We ran PET-OMat-S (machine-learned potential) on Na2Li2SSe (P4mm) and found that its atomic volume is 19 Å³/atom.

When NaCl-type BaO (under uniaxial strain of +1.6% in the [001] direction) is calculated with rev-vdW-DF2, the atomic volume is 22 Å³/atom.

When HfSi2GeO8 (Cmm2) is calculated with r2SCAN-L, the atomic volume is 9 Å³/atom.

When Nb2CuCS2 (P3m1) (at 10 gigapascals) is calculated with SevenNet-0 (machine-learned potential), the atomic volume is 14 Å³/atom.